Nb2Mn3Fe in P63/mmc | r2SCAN meta-GGA | K0 140 GPa
CeCu2P2 in P-3m1, trigonal | r²SCAN shifted to the HSE06 gap | long-wavelength refractive index 4.68 | high-frequency relative permittivity 21.9 | refractive index at a wavelength of 589 nm 5.28 | optical anisotropy Δn in the long-wavelength limit 0.132 | optical birefringence at 589 nm 0.920 | direct absorption edge (α = 1 μm⁻¹) 1.16 eV
CaAu2Ga2 in P4/nmm, tetragonal | r2SCAN meta-GGA | partial DOS of Ca 3d states at EF per eV and Ca atom 0.38 | partial DOS of Au 5d states at EF per eV and Au atom 0.095 | partial DOS of Ga 4s states at EF per eV and Ga atom 0.044 | partial DOS of Ga 4p states at EF per eV and Ga atom 0.48
BaCrV2O8 in P-3m1 | r²SCAN+U shifted to the HSE06 gap | calculated E_onset − Eg 0.61 eV | direct absorption edge (α = 10 μm⁻¹) 3.01 eV | α_direct at λ = 589 nm 0.00 per μm | ideal PCE at 0.5 μm absorber thickness (direct transitions only) 9.2 %
hcp Pd in P63/mmc | r2SCAN meta-GGA | D(EF) 1.37 per eV per atom
ZnV2O(PO4)2 in Pnma, orthorhombic | r²SCAN+U | oxygen 2p occupation number per atom 5.0 | O 2p-band center vs. VBM (occupied states) -4.93 eV
La2YCu2 in P4/mbm, tetragonal | r2SCAN meta-GGA | D(EF) 0.98 per eV per atom
InNb4Te8 in Imm2, orthorhombic | r²SCAN+rVV10 | cell volume per atom 27.9 Å3/atom